| compound | symmetry | method | G$_{VRH}$ [GPa] | E$_{Hill}$ [GPa] | Hill-averaged Poisson ratio | longitudinal sound speed in the polycrystalline material [km/s] | transverse elastic wave velocity in the polycrystal [km/s] | θ$_{D}$ from elastic constants [K] |
|---|---|---|---|---|---|---|---|---|
| Na$_{2}$PdS$_{2}$ | Immm, #71 | PET-OMat-S+D3(BJ) (machine-learned potential) | 17.70 | 47.19 | 0.333 | 4.320 | 2.162 | 270.6 |